Calculated properties

We ran r2SCAN on cleavage on the (010) plane of IrSi (Pnma) (MnP-type structure, axes b < a < c, cut between atomic planes 1.63 Å apart, with Ir and Si outermost on both sides) (remark: r2SCAN probably overstates the clean faces' magnetism) and found that its traction (at a rigid opening of 0.15 Å) is 12.9 GPa, its traction (at a rigid opening of 0.3 Å) is 21.5 GPa, its traction (at a rigid opening of 0.45 Å) is 26.8 GPa, its traction (at a rigid opening of 0.6 Å) is 29.4 GPa, its traction (at a rigid opening of 0.7 Å) is 29.9 GPa and its traction (at a rigid opening of 0.8 Å) is 29.5 GPa. When cleavage through a sheet of Au on Rh sites in the (111) plane of Rh (Fm-3m) (4.0 Au per nm² or 1 per 4 primitive cells of the plane, neutral cell, cut between atomic planes 2.19 Å apart) is calculated with r2SCAN (remark: r2SCAN probably overstates the clean faces' magnetism), the traction (at a rigid opening of 0.25 Å) is 25.8 GPa, the traction (at a rigid opening of 0.45 Å) is 30.1 GPa, the traction (at a rigid opening of 0.65 Å) is 28.0 GPa, the traction (at a rigid opening of 0.9 Å) is 22.8 GPa, the traction (at a rigid opening of 1.4 Å) is 12.7 GPa and the traction (at a rigid opening of 2.2 Å) is 4.20 GPa. When cleavage on the (110) plane of RuTi (Pm-3m) (cut between atomic planes 2.17 Å apart, with Ru and Ti outermost on both sides) is calculated with r2SCAN, the traction (at a rigid opening of 1.4 Å) is 22.7 GPa, the traction (at a rigid opening of 1.9 Å) is 13.3 GPa, the traction (at a rigid opening of 2.6 Å) is 5.53 GPa and the traction (at a rigid opening of 3.6 Å) is 1.40 GPa. When cleavage on the (111) plane of Cu3Pt (Pm-3m) (L12 structure, cut between atomic planes 2.13 Å apart, with Cu and Pt outermost on both sides) is calculated with r2SCAN, the traction (at a rigid opening of 1.4 Å) is 10.7 GPa, the traction (at a rigid opening of 1.9 Å) is 5.60 GPa, the traction (at a rigid opening of 2.6 Å) is 2.12 GPa and the traction (at a rigid opening of 3.6 Å) is 0.51 GPa.